DFT results

At the rev-vdW-DF2 level, Ni(CH3N(CH2)CH2CH2N(CH3)CH3)Cl2 adsorbed on Ni2Al3(10-11) terminated by a layer of Al atoms shows a shortest Ni-Al distance (adsorbate Ni, surface Al) of 2.35 Å, a shortest C-Al distance (adsorbate C, surface Al) of 2.06 Å, a shortest N-Al distance (adsorbate N, surface Al) of 2.16 Å, a shortest Cl-Al distance (adsorbate Cl, surface Al) of 2.30 Å, a length of the longest C-N bond within the adsorbed species of 1.53 Å and an internal C-C bond length of the adsorbate of 1.52 Å.
At the rev-vdW-DF2 level, Ni(CH3N(CH3)CH2C(CH3)O)(dmap) adsorbed on Al/Ni-terminated NiAl(110) precovered with 4.9 Al(CH3) per nm² (1.64 nm² cell, dmap: 1-dimethylamino-2-propoxide) (remark: close to its periodic image, so may depend on the cell's size) shows a shortest Ni-Al distance (adsorbate Ni, surface Al) of 2.55 Å, a shortest bond from adsorbate Ni to surface Ni of 2.55 Å, a shortest O-Al distance (adsorbate O, surface Al) of 1.86 Å, a shortest C-Ni distance (adsorbate C, surface Ni) of 2.05 Å, a shortest N-Al distance (adsorbate N, surface Al) of 2.20 Å and a longest C-C bond length in the adsorbate of 1.52 Å.